First-principles data

pristine Ru(0001), reaction HfI4 → HfI3* + I* at a full inhibitor layer of acetylacetone (enol) (bound by Hacac → C5H7O2* + ½ H2; 2.5 per nm²), less one molecule per cell,, cell footprint 1.57 nm²
functional: rev-vdW-DF2//r2SCAN+rVV10
remark: not checked against measurements; from a constrained structure, not a true saddle; the inhibitors move aside, over an unknown barrier
transition-state energy (relative to the separated reactants): -3.43 eV
shift of the transition-state energy by the inhibitor (inhibited less uninhibited surface, each at its best site): 1.51 eV

amorphous SiO2 with 4.1 OH per nm², reaction O-H* + HfCp(NMe2)3 → O-Hf(C5H5)(NMe2)2* + HNMe2 (HfCp(NMe2)3 = (cyclopentadienyl)tris(dimethylamido)hafnium) at a full inhibitor layer of (dimethylamino)trimethylsilane (bound by SiMe3(NMe2) + H* → SiC3H9* + C2H7N; 2.8 per nm²), 1.45 nm² cell
functional: rev-vdW-DF2//r2SCAN+rVV10
remark: not checked against measurements; from a constrained structure, not a true saddle; one patch of a glass that a learned potential made; the slab has a lower form
transition-state energy (relative to the separated reactants): 1.88 eV
activation barrier (from the adsorbed state): 2.41 eV
shift of the transition-state energy by the inhibitor (inhibited less uninhibited surface, each at its best site): 3.34 eV

bare W(110), reaction [C2H3O2]* + MoOF4 → F* + [C2H3O2]MoOF3* at a full inhibitor layer of acetic acid (bound by AcOH → C2H3O2* + ½ H2; 7.4 per nm²), 1.48 nm² cell
functional: optB88-vdW//r2SCAN+rVV10
remark: not checked against measurements; a higher saddle may lie on the way; from a constrained structure, not a true saddle
transition-state energy (relative to the separated reactants): 1.06 eV

pristine Mo(110), reaction C4H7O* + H2 → butanal + H* at a full inhibitor layer of butanal (bound by butanal → C4H7O* + ½ H2; 5.9 per nm²), cell footprint 1.54 nm²
functional: RPBE//r2SCAN+rVV10
remark: r2SCAN+rVV10 missed its lab check on layers' densities and losses; a lower path may exist; the reference surface relaxed to a lower form; the saddle may be that of another motion
transition-state energy (relative to the separated reactants): 0.97 eV
largest barrier from a minimum on the path itself: 1.11 eV

a-Al2O3 (7.2 OH/nm²), reaction OctPO3H2 → C8H18O3P* + H* (by O-H scission; OctPO3H2 = octylphosphonic acid), cell footprint 2.22 nm²
functional: r2SCAN+rVV10
remark: this method missed its lab check on barriers; one patch of a glass that a learned potential made; other bonds change too; the slab has a lower form
transition-state energy (relative to the separated reactants): -2.25 eV

a-HfO2 (6.7 OH/nm²), reaction O-H* + HfCp(NMe2)3 → O-Hf(C5H5)(NMe2)2* + HNMe2 (HfCp(NMe2)3 = (cyclopentadienyl)tris(dimethylamido)hafnium) at a full inhibitor layer of butanethiol (bound by BuSH + OH* → C4H9S* + H2O; 3.3 per nm²), cell footprint 1.19 nm²
functional: r2SCAN+rVV10
remark: not checked against measurements; one patch of a glass that a learned potential made
transition-state energy (relative to the separated reactants): 0.71 eV
activation barrier (from the adsorbed state): 1.55 eV
shift of the transition-state energy by the inhibitor (inhibited less uninhibited surface, each at its best site): 2.44 eV
reaction energy (from the separated reactants to the adsorbed products): 0.02 eV
reaction energy (from the separated reactants to the separated products): 0.04 eV

amorphous Si3N4 with 4.3 NH2 and 4.3 NH per nm², reaction Mo(CO)6 → Mo(CO)5* + CO at a full inhibitor layer of CF3COOH (bound by CF3COOH + NH2* → C2O2F3* + NH3; 3.4 per nm²), 1.16 nm² cell
functional: r2SCAN+rVV10
remark: not checked against measurements; from a constrained structure, not a true saddle; its edge-sharing tetrahedra may be unusually reactive; one patch of a glass that a learned potential made; the slab has a lower form
transition-state energy (relative to the separated reactants): 1.21 eV
activation barrier (from the adsorbed state): 1.91 eV
shift of the transition-state energy by the inhibitor (inhibited less uninhibited surface, each at its best site): 0.67 eV

pristine TiN(100), reaction Ru(tmm)(CO)3 → Ru(tmm)(CO)2* + CO* (Ru(tmm)(CO)3 = tricarbonyl(trimethylenemethane)ruthenium) at a full inhibitor layer of trichloro(propyl)silane (bound by Si(nPr)Cl3 → SiC3H7Cl2* + Cl*; 1.7 per nm²), cell footprint 1.78 nm²
functional: rev-vdW-DF2//r2SCAN+rVV10
remark: not checked against measurements; from a constrained structure, not a true saddle
transition-state energy (relative to the separated reactants): 0.64 eV
activation barrier (from the adsorbed state): 1.53 eV
shift of the transition-state energy by the inhibitor (inhibited less uninhibited surface, each at its best site): 0.94 eV

a-InGaZnO4 (6.9 OH/nm²), reaction O-H* + HfCl4 → O-HfCl3* + HCl at a full inhibitor layer of (dimethylamino)trimethylsilane (bound by SiMe3(NMe2) + H* → SiC3H9* + C2H7N; 3.4 per nm²), less one molecule per cell,, cell footprint 1.16 nm²
functional: optB88-vdW//r2SCAN+rVV10
remark: not checked against measurements; from a constrained structure, not a true saddle; one patch of a glass that a learned potential made; the slab has a lower form; the top may be a constrained point on the way into the layer
transition-state energy (relative to the separated reactants): -0.33 eV
shift of the transition-state energy by the inhibitor (inhibited less uninhibited surface, each at its best site): 1.34 eV

a-CaMgSi2O6, reaction Ca-O + H2O → Ca-OH + H-O of one molecule with one Ca-O bond, average of 2 typical bonds
functional: PBE0-D3(BJ) on r2SCAN+rVV10 geometries
remark: barely checked against measurements; a learned potential made the glass; probably about 0.2 eV too low, to judge by coupled cluster on molecules; the search is unsure in glasses with a metal; many such bonds gave no path; the molecule may have easier ways to react; at some sites the attacked bond doesn't fully break
transition-state energy (relative to the free gas and the empty glass): 1.16 eV

pristine Cu(111), reaction [C5H4N]* + Hf(NMe2)4 → NMe2* + [C5H4N]Hf(NMe2)3* (Hf(NMe2)4 = tetrakis(dimethylamido)hafnium) at a full inhibitor layer of pyridine (bound by pyridine → C5H4N* + ½ H2; 4.7 per nm²), less one molecule per cell,, cell footprint 1.48 nm²
functional: r2SCAN+rVV10
remark: not checked against measurements; from a constrained structure, not a true saddle
transition-state energy (relative to the separated reactants): 1.24 eV
activation barrier (from the adsorbed state): 2.23 eV

Si(100)-(2×1), with one Cl on each dimer atom, etch step (*Si)SiCl3 + Cl(g) → *Si• + SiCl4(g) (Cl• breaking the last Si-Si back bond; once the site has reacted with 2 Cl2), 1.18 nm² cell
functional: HSE06-D3(BJ)//r2SCAN+rVV10 with a ωB97M-V cluster correction
remark: r2SCAN+rVV10 missed its lab check on barriers; includes the strain of a crowded layer; semilocal DFT tends to lower or remove radicals' barriers; without the halogen atom's spin-orbit coupling
transition-state energy (relative to the separated reactants): 0.41 eV

borophosphosilicate glass (BPSG) with 3 B and 2 P atoms per 14 Si atoms (Si28B6P4O75 cell), reaction P=O + NH3 → P(NH2)-OH of one molecule with one P=O bond, at one 1.45 Å bond picked for a low transition state, with the attacked P bonded to O at 1.45, O at 1.56, O at 1.57 and O at 1.58 Å, and the double bond's O to P at 1.45 Å, the 2nd of 2 such
functional: r2SCAN on r2SCAN+rVV10 geometries
remark: barely checked against measurements; the glass is a bond-switching model; probably about 0.2 eV too low, to judge by coupled cluster on molecules
transition-state energy (relative to the free gas and the empty glass): 1.17 eV
activation barrier (from the molecule's lowest state beside the bond): 1.41 eV